crystal; case; functional; remark; energy barrier to polarisation reversal, ΔEb [meV per formula unit]
polar o-ZrO2 with 6.25% of the cations replaced by Sc and 1.56% of the O sites left vacant as compensation; (001) film at 0% biaxial strain, one quasi-random Zr30Sc2O63 cell, lowest unconstrained path found for polarization reversal in 32 formula units; LDA; "not checked against measurements; the path passes a structure below both polar states"; 30.3